First-principles data

MgGeN2 (space group P3m1, no. 156)
functional: LDA
softest optical mode frequency at q = 0 (negative if unstable): 149.1 cm-1

2H-SiC, (11-20) biaxial strain, ε = +2%
functional: PBEsol
softest optical mode frequency at q = 0 (negative if unstable): 251.5 cm-1

HfTiSi4 (space group F222, no. 22)
functional: PET-OMat-S (machine-learned potential)
softest optical mode frequency at q = 0 (negative if unstable): 152.6 cm-1

BaPbHf2O6 (space group Cm, no. 8)
functional: MACE-MPA-0+D3(BJ) (machine-learned potential)
softest optical mode frequency at q = 0 (negative if unstable): -26.90 cm-1

ScCuSTe (space group Pmm2, no. 25), uniaxial strain ε = -3% along [001]
functional: PET-OMat-S (machine-learned potential)
softest optical mode frequency at q = 0 (negative if unstable): 80.81 cm-1

Cs2O (space group R-3m, no. 166), uniaxial strain ε = -1.5% along [1-100]
functional: PBE
softest optical mode frequency at q = 0 (negative if unstable): 46.44 cm-1

ScInN2 (space group R-3m, no. 166), at a pressure of 6 GPa
functional: PET-MAD-S 1.6+D3(BJ) (machine-learned potential)
softest optical mode frequency at q = 0 (negative if unstable): 171.9 cm-1

KMgBO3 (space group P6_3/mmc, no. 194)
functional: MACE-MPA-0 (machine-learned potential)
softest optical mode frequency at q = 0 (negative if unstable): 113.9 cm-1